Simulation summary

Calculations on GaAl3N3As (Pm) (+1.6% uniaxial strain along [100]) with DFT (PBEsol) yield a lowest optical phonon at the zone centre (negative if imaginary) of 87.11 cm⁻¹.

Calculations on monoclinic Cu₂HfTe₃ (P2₁/m) with DFT (PBEsol) yield a lowest optical phonon at the zone centre (negative if imaginary) of 35.14 cm⁻¹.